Compound	Space group	System	Theory	Remark	Heat of formation [eV/atom]
niobium chromium carbide (NbCr<sub>3</sub>C<sub>4</sub>)	Pmmm, no. 47	-	PET-OMat-S (machine-learned potential)	-	0.0
palladium gold indium silicide (Pd<sub>2</sub>Au<sub>3</sub>In<sub>2</sub>Si<sub>3</sub>)	P2/m, no. 10	-	DFT-PBE	doubtful: it includes the strain energy of another functional's geometry	-0.1
platinum gold cobalt silicide (PtAu<sub>2</sub>CoSi<sub>4</sub>)	Pm, no. 6	-	DFT-PBEsol	-	-0.3
intermetallic MnFe<sub>3</sub>	C2/m, no. 12	-	PET-OMat-S (machine-learned potential)	doubtful	0.1
ordered IrAl<sub>0.25</sub>Ga<sub>0.75</sub>	Im-3m, no. 229	-	LAK	-	-0.6
lanthanum titanium bismuth oxide (La<sub>3</sub>TiBi<sub>2</sub>O<sub>9</sub>)	Cmmm, no. 65	-	DFT-PBEsol	-	-2.3
CdSnO2	R3m	-	DFT-PBE	-	-1.0
CsBiMo2O8	P-3m1	-	WC	doubtful: it includes the strain energy of another functional's geometry	-1.9
Li2PbRbSe4	I4mm	-	DFT (r2SCAN)	doubtful: it includes the strain energy of another functional's geometry	-0.9
CuMgO2	P-6m2	-	DFT (r2SCAN)	-	-1.7
Sc<sub>2</sub>CO	R-3m, no. 166	-	DFT-PBE	-	-2.0
AgCu3O2	R-3m	-	PBE+D3(BJ)	doubtful: it includes the strain energy of another functional's geometry	-0.2
ZrSnSi2O8	Pm	-	MACE-MPA-0 (machine-learned potential)	-	-2.6
ordered InSe<sub>0.75</sub>S<sub>0.25</sub>	P3m1, no. 156	-	DFT (LDA)	-	-0.5
cadmium mercury telluride (Cd<sub>2</sub>HgTe<sub>3</sub>)	C222, no. 21	-	DFT-PBE	-	-0.4
MoNbSi4	Amm2	-	LAK	doubtful: it includes the strain energy of another functional's geometry	-0.1
silver copper indium sulfide (AgCuIn<sub>2</sub>S<sub>4</sub>)	I-4, no. 82	-	DFT-PBE	-	-0.5
bismuth sulfide (Bi<sub>2</sub>S<sub>3</sub>)	-	isolated sheet	SevenNet-0+D3(BJ) (machine-learned potential)	-	-0.4
ordered SnS<sub>1.6</sub>Se<sub>0.4</sub>	P-3m1, no. 164	P-3m1-ordered, unlike-pair fraction 10%	DFT (LDA)	-	-0.5
NaTlGeF6	F-43m	-	DFT-PBE	-	-2.4
niobium titanium nitride (NbTiN<sub>2</sub>)	P4/mmm, no. 123	-	DFT (LDA)	-	-1.8
magnesium zinc sulfide (Mg<sub>6</sub>ZnS<sub>7</sub>)	R-3m, no. 166	-	MACE-MPA-0 (machine-learned potential)	-	-1.3
ScB<sub>2</sub>P<sub>3</sub>	Cmcm, no. 63	-	MACE-MPA-0 (machine-learned potential)	doubtful: it includes the strain energy of another functional's geometry	-0.3
sodium carbide (NaC<sub>8</sub>)	Fddd, no. 70	-	PET-OMAD-S (machine-learned potential)	-	0.0
tantalum vanadium molybdenum oxide (TaV<sub>2</sub>MoO<sub>6</sub>)	R3, no. 146	-	DFT (r2SCAN)	doubtful: it includes the strain energy of another functional's geometry	-2.3
CsLaBi2O7	P4/mmm	-	DFT-PBEsol	doubtful: it includes the strain energy of another functional's geometry	-1.6
Sn3CdHgSe5	Cm	-	DFT (LDA)	-	-0.3
cobalt nickel phosphide (CoNiP<sub>2</sub>)	P4/mmm, no. 123	-	DFT-PBE	doubtful: it includes the strain energy of another functional's geometry	0.0
intermetallic Li<sub>4</sub>Au<sub>2</sub>AlPb	R3m, no. 160	-	DFT-PBE	-	-0.5
Ca<sub>3</sub>PTaO<sub>7</sub>	I4mm, no. 107	-	PBE+D3(BJ)	-	-2.6
TcNBr	P-6m2, no. 187	-	DFT-PBE	doubtful: it includes the strain energy of another functional's geometry	0.5
Mg3Zn4O7	Cm	Cm order with 52% unlike pairs	DFT (r2SCAN)	-	-2.2